Formula, Space group, Case, Functional, Shear modulus [GPa], Modulus of elasticity [GPa], lab value
GaHg2AgTe4, "I-42m, No. 121", -, r2SCAN+rVV10, 15, 41, -
Fe2BaP2, "I4/mmm, No. 139", no spin, r2SCAN, 61.1, 152, -
NiMo3B3, "Cmcm, No. 63", -, r2SCAN, 202, 500, -
Ir2Rb3H9, "P63/mmc, No. 194", -, r2SCAN, 9, 24, -
Ga2TeS2, I41md, -, r2SCAN+rVV10, 24, 57, -
sodium antimony hexafluoride (NaSbF6), "Fm-3m, No. 225", -, r2SCAN, 11, 28, -
Ca2SiO4, P-3m1, -, r2SCAN, 48, 122, Ca2SiO4 (phase not stated): Young's modulus = 140 GPa
Al3Pd4Mn, "R-3m, No. 166", -, r2SCAN, 52, 141, -
LaPd2ZnAl, P4/nmm, -, r2SCAN, 16, 47, -
Fe4ZrGe2, "Pnnm, No. 58", -, r2SCAN, 66, 172, -
Pd21Mn11, "P4/mmm, No. 123", -, r2SCAN, 60, 158, -
Ga4Ni9Mn3, "P4/mmm, No. 123", -, r2SCAN, 69, 184, -
VMgO3, "Cmcm, No. 63", -, r2SCAN+U+rVV10, 36, 97, -
Cu(C4H4N2)(NO3)2·2H2O, "C2/c, No. 15", -, r2SCAN+rVV10, 14, 37, -
FeMn2Ge3, "Cmmm, No. 65", -, r2SCAN, 84, 206, -
ordered CuTe0.5S0.5, "Pca21, No. 29", -, r2SCAN, 28, 74, -
GaAuHf, "P-6m2, No. 187", -, r2SCAN, 71, 182, -
ZrRhSb, F-43m, -, r2SCAN+rVV10, 71, 183, -
Co6Mn5Si, "Immm, No. 71", -, r2SCAN, 129, 322, -
NiLaPN, "P4/nmm, No. 129", -, r2SCAN, 88, 223, -
Zr3Nd2O8Cl2, "Pbcn, No. 60", -, r2SCAN+rVV10, 41, 104, -
cobalt(III) oxyfluoride (CoOF), "Pmn21, No. 31", -, r2SCAN+U, 70, 183, -
Co2SrGeN, "Cmcm, No. 63", -, r2SCAN, 71, 175, -
Al2BaTe2Se2, "Cccm, No. 66", -, r2SCAN, 14, 35, -
HgK2GeTe4, "I-42m, No. 121", -, r2SCAN+rVV10, 12, 30, -
Mn4Sc4Si7, "I4/mmm, No. 139", -, r2SCAN, 86.6, 204, -
Mg4CdO5, C2/m, -, r2SCAN, 103, 254, -
K2ZnCr4O14·2H2O, "P-1, No. 2", -, r2SCAN+rVV10, 11, 31, -
Hf6RuSb2, P-62m, -, r2SCAN, 66, 171, -
Ti8C3N4, "C2/m, No. 12", -, r2SCAN, 182, 441, -
PdZnLa2O6, "P21/c, No. 14", -, r2SCAN, 60, 159, -
Ni3Hf4P8, "P-4m2, No. 115", -, r2SCAN, 81, 209, -